PET-OMat-S (machine-learned potential) run on TiAgCu4 in F-43m, +4.5% shear strain between [001] and [110] finished: strain-induced change in total energy = 5.930 meV atom⁻¹, shear stress = 3.148 GPa
r2SCAN+SOC run on Ru4GeSi in P4/mmm, #123 finished: formation energy from the elements = 0.05 eV/atom
r2SCAN+SOC run on Cd3Zn2Se4Te in Imm2 (remark: doubtful: it includes the strain energy of another functional's geometry) finished: formation energy from the elements = -0.72 eV/atom
r2SCAN run on VGa in Cmcm, -0.75% biaxial strain in the (001) plane (remark: without LO-TO splitting) finished: top zone-centre optical mode = 324 1/cm
SevenNet-l3i5 (machine-learned potential) run on Nb4CN3 in Amm2, #38 finished: lowest optical-branch frequency at the BZ center (negative for an imaginary mode) = 166.3 1/cm
PET-MAD-S 1.6 (machine-learned potential) run on ZnLa2N2 in I4/mmm (remark: without LO-TO splitting) finished: top zone-centre optical mode = 488 1/cm
r2SCAN run on K2TlAsCl6 in R3, +0.8% biaxial strain in the (11-20) plane finished: strain-induced change in total energy = 0.242 meV atom⁻¹, mean in-plane normal stress in the tension-positive convention = 0.153 GPa
r2SCAN run on Al2LaBaO6 in Fm-3m, #225 finished: near-Fermi-level density of states (DOS, window half-width ≈ 0.2 eV) = 0.782 states/eV per atom
r2SCAN run on indium monoantimonide-IV in Cmcm, #63, +2.4% [100] uniaxial strain, lateral dimensions fixed finished: near-Fermi-level density of states (DOS, window half-width ≈ 0.4 eV) = 0.396 states/eV per atom, strain-induced change in total energy = 5.222 meV atom⁻¹, uniaxial normal stress (compression negative) = 2.194 GPa
PBEsol run on Sn2MgPb2S5 in R-3m, #166, constrained to the Pb2CdSn2S5 lattice (remark: without LO-TO splitting) finished: top zone-centre optical mode = 266 1/cm
HSE06 run on SrCd2O3 in P-3m1, #164 finished: calculated band gap = 2.21 eV
MACE-MPA-0 (machine-learned potential) run on PbNa2Br4 in Cmmm, #65 finished: lowest optical-branch frequency at the BZ center (negative for an imaginary mode) = 35.59 1/cm
SOGGA run on TiV2Ru in Immm finished: near-Fermi-level density of states (DOS, window half-width ≈ 0.2 eV) = 0.647 states/eV per atom, mean Fermi velocity ⟨vF⟩ = 4.410 10⁵ m/s
MS-PBEl run on GaInIr2 in P4/mmm, #123 finished: formation energy from the elements = -0.23 eV/atom
PBEsol run on B2PSb in C2/m, #12 finished: ⟨dNN⟩ (B site, 3-fold coordination) = 2.172 angstrom
HISS run on NbNi2Cu in P4/mmm, on the lattice of NbIr2Cu finished: net magnetic moment μ = 0.73 μ_B/atom
LDA run on Ni2Ag2SnSb in P4mm finished: average volume per atom = 16.2 Å3/atom
r2SCAN run on Ga3Pd2La in P6/mmm, #191 finished: (ρλ)_c = 16.67 10⁻¹⁶ Ω m²
LDA run on Fe2Ni4MgHgN2 in I4/mmm (remark: doubtful: it includes the strain energy of another functional's geometry) finished: formation energy from the elements = -0.22 eV/atom
HSE06 run on Al5P2As3 in Cm, at 6 GPa (remark: without LO-TO splitting) finished: top zone-centre optical mode = 469 1/cm
PBEsol run on SrPb2Bi in P4/mmm finished: formation energy from the elements = -0.44 eV/atom
r2SCAN-L run on NiRhSc2 in P4/mmm, #123 finished: near-Fermi-level density of states (DOS, window half-width ≈ 0.2 eV) = 0.520 states/eV per atom, mean Fermi velocity ⟨vF⟩ = 4.837 10⁵ m/s
mBEEF run on Y2InCu3 in P4mm, on the lattice of Y2AgCu3 finished: near-Fermi-level density of states (DOS, window half-width ≈ 0.2 eV) = 0.451 states/eV per atom
PBEsol run on Mn2Fr2BrCl5 in Amm2, #38, uniaxial strain ε = +1.6% along [100] (remark: not the ground state) finished: average volume per atom = 29.5 Å3/atom
HISS run on Cd5S4Se in R3m finished: calculated lowest direct band-gap energy E_dir = 2.092 eV
MACE-MPA-0 (machine-learned potential) run on AuHg2BSe4 in I-4 finished: formation energy from the elements = -0.08 eV/atom
rVV10 run on Ta2SnS4Se2 in C2/m, #12 finished: bulk modulus K = 40 GPa
SevenNet-0 (machine-learned potential) run on antiperovskite MgCo3C in Pm-3m, #221 finished: average volume per atom = 10.7 Å3/atom
r2SCAN-L run on Ga3Al2AsSb4 in Imm2, -0.75% uniaxial strain along [010] finished: average volume per atom = 27.8 Å3/atom
TPSS run on V2NbTa3C6 in P3m1, #156 finished: near-Fermi-level density of states (DOS, window half-width ≈ 0.4 eV) = 0.417 states/eV per atom
PET-OMat-S+D3(BJ) (machine-learned potential) run on Al2Ga2BAs5 in R3m, #160, ε_biax = +1.5% in the (10-10) plane finished: lowest optical-branch frequency at the BZ center (negative for an imaginary mode) = 43.29 1/cm
optPBE-vdW run on BiSb3S4Se2 in Cm finished: formation energy from the elements = -0.37 eV/atom